Computed values

Compound	Space group	Case	Theory	Remark	Energy of substitution [eV]
Cd$_7$STe$_6$	R3m, #160	gallium substituting for cadmium (site 5 of 7), on 1 of 21 sublattice sites	PET-OMat-S+D3(BJ) (machine-learned potential)	-	0.39
Y$_6$Te$_3$Se$_2$	C2/m, #12	sulfur substituting for selenium, on 1 of 6 sublattice sites	optPBE-vdW	doubtful: it includes the strain energy of another functional's geometry	-0.64